Calculated properties

The (11-20) face of ordered Ba0.5Sr0.5F2 (R-3m, no. 166) (thickness t = 8.6 Å) was studied in HSE06@PBE, where its ionization energy equals 8.26 eV. Within HSE, the (11-20) face of Zn2AsBr (R3m, no. 160) (thickness t = 4.1 Å) is found to have an ionization energy of 6.19 eV. A two-dimensional crystal of SnSSe (C2/m, no. 12) (2-layer slab) was studied in PBEsol+D3(BJ), where its ionization energy equals 6.15 eV. Within r²SCAN, a (110) surface slab of MgO (magnesium oxide) (thickness ≈ 8 Å, Cd substituted for the outermost Mg) is found to have an ionization energy of 5.38 eV. The (110) face of Li2ClF (P4/mmm, no. 123) (thickness t = 4.8 Å) was studied in GGA-PBE (remark: doubtful: the cells may differ in a second way, such as a distortion that only some of them made, so their differences needn't come from the stated change), where its ionization energy equals 7.69 eV. Experimentally, AlAs (F-43m) has an ionisation energy of 6 eV. The (10-10) face of wurtzite aluminum arsenide (thickness t = 6.9 Å) was studied in r²SCAN+D4, where its ionization energy equals 5.66 eV. A sheet of BiSbTe3 (R3m) (3 layers) was studied in HSE06@PBE (remark: doubtful), where its ionization energy equals 4.74 eV. The (010) face of ordered Ge0.75Si0.25 (Imm2, no. 44) (H-terminated 13.1 Å slab) was studied in r²SCAN, where its ionization energy equals 4.38 eV. Within SCAN, a two-dimensional crystal of GeSSe (P3m1, no. 156) (2-layer slab) (remark: doubtful) is found to have an ionization energy of 5.68 eV. Measurements on TiO2 (anatase, I41/amd) find an ionisation energy of 7.3 eV (valence band maximum relative to vacuum). Within GGA-PBEsol, the (010) face of baddeleyite-type titanium dioxide (P2_1/c, no. 14) (thickness t = 7.3 Å) is found to have an ionization energy of 5.73 eV. A (11-20) film of MgSnCTe (about 8 Å thick (on the ordered crystal's own axes)) was studied in revPBE+D3(BJ), where its ionization energy equals 4.45 eV. A two-dimensional crystal of SnSb2Te4 (with +1% equibiaxial strain applied in the sheet plane) was studied in PBE+D3(BJ), where its ionization energy equals 4.95 eV. Within GGA-PBEsol, a two-dimensional crystal of ordered AlSe0.5S0.5 (remark: doubtful) is found to have an ionization energy of 6.09 eV. Within AM05, the (001) face of K2SnTe3 (Cmce, no. 64) (thickness t = 4.4 Å) is found to have an ionization energy of 5.17 eV. Within r²SCAN+D3(BJ), a two-dimensional crystal of Cu2SO4 (copper(I) sulfate) (Fddd, no. 70) (2-layer slab) is found to have an ionization energy of 5.21 eV. Within r²SCAN, the (110) face of tetragonal silver indium selenide (thickness t = 10.7 Å) is found to have an ionization energy of 5.89 eV. Within HSE, the (11-20) surface of RbSrCO3F (P-6m2) (7.9 Å film) is found to have an ionization energy of 6.48 eV. The (010) face of ordered Sr0.5Ca0.5H2 (Pmc2_1, no. 26) (thickness t = 13.9 Å) was studied in GGA-PBEsol, where its ionization energy equals 3.87 eV. The (100) surface of Ga2AlP3 (Imm2) (11.7 Å film) was studied in LDA, where its ionization energy equals 5.58 eV. Within GGA-PBE, the (11-20) face of ordered Sn0.5Ge0.25Si0.25 (P3m1, no. 156) (H-terminated 4.3 Å slab) is found to have an ionization energy of 5.33 eV. Within GGA-PBE, the (001) face of ZnTa2O6 (zinc tantalate) (C2, no. 5) (thickness t = 5.8 Å) is found to have an ionization energy of 5.92 eV. Within GGA-PBEsol, the (11-20) face of GaAlInP3 (P3m1, no. 156) (thickness t = 7.9 Å) is found to have an ionization energy of 5.47 eV. The (100) face of ordered InP0.5As0.5 (Pmn2_1, no. 31) (thickness t = 8.6 Å) was studied in GGA-PBE, where its ionization energy equals 5.07 eV. The (010) face of InGa2P3 (Imm2, no. 44) (thickness t = 11.8 Å) was studied in r²SCAN, where its ionization energy equals 5.55 eV.